DFT results

* InAl3P4 (space group Amm2, orthorhombic), -1% biaxial strain in the (100) plane: PBEsol static dielectric constant 11
* In2Al3PAs4 (space group Imm2, orthorhombic), +3% biaxial strain in the (001) plane: PBEsol (remark: doubtful) static dielectric constant 14